DFT results

orthorhombic MnVO4 (manganese vanadium oxide) [No. 65] (+2% biaxial strain parallel to (001)) was studied in LDA, where its N(E) within ~0.2 eV of EF equals 0.519 states/eV per atom, its near-EF spin polarization equals -29.05 % and its maximum atom-resolved spin moment equals 2.451 Bohr magnetons.
NiAs-type NiSe (-1% biaxial strain parallel to (11-20)) was studied in vdW-DF-cx, where its N(E) within ~0.2 eV of EF equals 0.682 states/eV per atom, its E_strain equals 1.575 meV per atom and its mean in-plane stress σ∥ (positive = tensile) equals -1.623 GPa.
Within TPSS, trigonal SnVSSe3 [No. 156] is found to have a N(E) within ~0.2 eV of EF of 0.551 states/eV per atom, a near-EF spin polarization of 69.91 % and a maximum atom-resolved spin moment of 1.327 Bohr magnetons.
hexagonal MoVTe4 (molybdenum vanadium telluride) [No. 187] was studied in WC, where its N(E) within ~0.2 eV of EF equals 0.224 states/eV per atom, its near-EF spin polarization equals -32.65 % and its maximum atom-resolved spin moment equals 1.077 Bohr magnetons.
Within WC, RuO2 [P42/mnm] (at 3 GPa) is found to have a N(E) within ~0.2 eV of EF of 0.577 states/eV per atom.
cubic Nb-W compound NbW3 [No. 221] (constrained to the NbZn3 lattice) was studied in PBE, where its N(E) within ~0.2 eV of EF equals 1.276 states/eV per atom and its average vF equals 4.009 10⁵ m/s.
orthorhombic Au2GeP2 [No. 63] (constrained to the Au2PbP2 lattice) was studied in r2SCAN (remark: doubtful), where its N(E) within ~0.2 eV of EF equals 0.293 states/eV per atom.
AuPb2Ga2 [Aea2] (on the lattice of AuPb2Sn2) was studied in RPBE, where its N(E) within ~0.2 eV of EF equals 0.509 states/eV per atom.
Within PBE, Pt2Si3 [P-3m1] is found to have a N(E) within ~0.2 eV of EF of 0.433 states/eV per atom.
Within RPBE, cubic Li-Ag compound LiAg7 [No. 225] (ε_[110] = +0.8%, uniaxial) is found to have a N(E) within ~0.2 eV of EF of 0.272 states/eV per atom.
Within revPBE, B2 MnNi [No. 221] (ε_[111] = -4.5%, uniaxial) is found to have a N(E) within ~0.2 eV of EF of 0.741 states/eV per atom, an average vF of 3.522 10⁵ m/s, a near-EF spin polarization of -57.36 %, a maximum atom-resolved spin moment of 3.548 Bohr magnetons, an E_strain of 22.78 meV per atom and a tension-positive uniaxial stress of -13.20 GPa.
Within PBE, monoclinic Zr2TiNiSi4 (zirconium titanium nickel silicide) [No. 6] (uniaxial [010] strain of -3%, laterally clamped) is found to have a N(E) within ~0.2 eV of EF of 0.508 states/eV per atom, an E_strain of 11.01 meV per atom and a tension-positive uniaxial stress of -7.704 GPa.